DFT results

## tetragonal (P42/nmc) Hf0.5Zr0.5O2 with Ba on 3.12% of the cation sites and compensating vacancies on 1.56% of the O sites, clamped to the polar phase's (111) plane at -1% biaxial strain, in its own lowest orientation, one quasi-random Zr16Hf15BaO63 cell
r2SCAN+rVV10 results
remark: not checked against measurements; the tetragonal cell is distorted, and is tetragonal only on average
mean optical permittivity: 4.90